First-principles data

Q: What does r2SCAN+U give for a neutral O vacancy defect in Ca2MgFe(CO3)4 in P-1, #2 (O-rich)?
A: The ΔEf is 4.90 eV.

Task: estimate the r²SCAN result for Sc3Ti13C8 in P-3m1.
Answer: volume per atom 13.8 Å³ per atom

Q: What does r2SCAN+U give for LAMOX in Cmc21, #36?
A: The calculated Eg is 2.52 eV.

Task: estimate the r²SCAN result for Sc2ZrTi2C4 in C2/m (remark: the magnetic order is undecided).
Answer: total magnetic moment per atom 0.09 Bohr magnetons per atom